Simulation summary

Measurements on BaSO3 (P21/m) find a formation enthalpy of -282.6 kcal/mol, or -2.451 eV/atom (298 K). When BaSO3 (Pm) is calculated with r2SCAN meta-GGA, the E_form is -2.35 eV per atom. When Hf6RhTe2 (P-62m) is calculated with r2SCAN meta-GGA, the E_form is -0.58 eV per atom. When C11H11ClN2O (P21) is calculated with r2SCAN+rVV10, the E_form is -0.14 eV per atom. When Zr2Pd2CuAgIn2 (P-4m2) is calculated with r2SCAN meta-GGA, the E_form is -0.50 eV per atom.